DFT results

When a (111)-oriented surface of L12 Pd3Ag (d_slab = 11.3 Å) is calculated with r2SCAN+SOC (remark: doubtful: it includes the strain energy of another functional's geometry), the surface energy is 1.38 J/m².
When an As_O center (site 2 of 3) in Y4S3O4 in Amm2 (on 1 of 12 sublattice sites) is calculated with r²SCAN, the calculated widest gap near the Fermi level is 0.683 eV and the calculated gap between filled and empty levels is 0.186 eV.
When a neutral Va_Nb center in HfTa2Nb2C5 in R-3m (40-atom simulation cell, with respect to the elemental phases) is calculated with HSE06 (remark: doubtful: it includes the strain energy of another functional's geometry), the defect formation energy is 6.14 eV.
We ran r2SCAN+D3(BJ) on Hf3VN4 in Pm-3m (remark: not the ground state) and found that its net moment is 0.32 μB per atom.
When a 2D form of tin monoarsenide is calculated with r2SCAN+SOC, the electron affinity is 4.09 eV.
When a Ni_Zn center (9-fold site) in Y2PtZn5 in P21/m (on 1 of 20 sublattice sites) is calculated with PBEsol, the substitution energy is 0.08 eV.
We ran r²SCAN on a neutral Ti vacancy (15-fold site) in Ti3Fe in Cmcm (24-atom cell) and found that its largest shift of a host atom is 0.100 Å.
When the (110) surface of Y3ScAg2 in P4/mmm (10.0 Å film) is calculated with PBEsol, the density of states within about 0.2 eV of the Fermi level is 1.151 states/eV per atom.